DFT results

Q: What does HSE06 give for the neutral Li vacancy (V_Li) (2-fold site) in Li3N (space group P6/mmm) (32-site supercell) (remark: doubtful)?
A: The cell spin magnetic moment is 1 μB.

Q: What does GGA-PBEsol give for the neutral N vacancy (V_N) (site 3 of 3) in Al5GaN6 (space group P31m) (36-site supercell)?
A: The cell spin magnetic moment is 0.998 μB and the maximum atom-resolved spin moment is 0.175 μB.

Task: estimate the r2SCAN+rVV10 result for the neutral O self-interstitial (O_i) in Mn3O4 (space group I41/amd) (28-site supercell) (remark: not the ground state).
Answer: cell spin magnetic moment 50 μB and maximum atom-resolved spin moment 3.995 μB

Q: What does BLYP give for the neutral Zn vacancy (V_Zn) (site 1 of 2) in MgZn2O3 (space group P63mc) (48-site supercell)?
A: The cell spin magnetic moment is 1.96 μB and the maximum atom-resolved spin moment is 0.458 μB.

Task: estimate the HSE06 result for the neutral Mo self-interstitial (Mo_i) in molybdenite (MoS2) (space group P63/mmc) (24-site supercell) (remark: doubtful).
Answer: cell spin magnetic moment 0.500 μB and maximum atom-resolved spin moment 0.147 μB

Task: estimate the GGA-PBEsol result for In incorporated on the Ca sublattice (In_Ca) in anhydrite II (CaSO4) (1/8 substitution).
Answer: cell spin magnetic moment 1 μB and maximum atom-resolved spin moment 0.268 μB

Task: estimate the GGA-PBEsol result for a neutral Cl vacancy (6-fold site) in MgAg6Cl8 (space group Fm-3m) (30-atom cell) (remark: doubtful).
Answer: cell spin magnetic moment 0.162 μB and maximum atom-resolved spin moment 0.022 μB

Task: estimate the GGA-PBE result for the neutral Bi vacancy (V_Bi) in β-Bi2Ti4O11 (34-site supercell).
Answer: cell spin magnetic moment 1 μB and maximum atom-resolved spin moment 0.502 μB

Q: What does vdW-DF-C09 give for a neutral Zn vacancy in KZnP (space group P63/mmc) (under -1% of biaxial strain in the (0001) plane, 24-atom cell)?
A: The cell spin magnetic moment is 0.002 μB and the maximum atom-resolved spin moment is 0.000 μB.

Task: estimate the vdW-DF result for a neutral N vacancy (site 1 of 2) in beta-Si3N4 (space group P63/m) (28-atom cell).
Answer: cell spin magnetic moment 1 μB and maximum atom-resolved spin moment 0.215 μB

Task: estimate the r²SCAN result for Ag substituting for Mg in MgPbO3 (space group R3c) (25% Ag).
Answer: cell spin magnetic moment 1.048 μB and maximum atom-resolved spin moment 0.470 μB

Q: What does GGA-PBEsol give for As incorporated on the Se sublattice (As_Se) in ordered MgS0.5Se0.5 (space group P-4m2) (1/8 substitution)?
A: The cell spin magnetic moment is 1 μB and the maximum atom-resolved spin moment is 0.310 μB.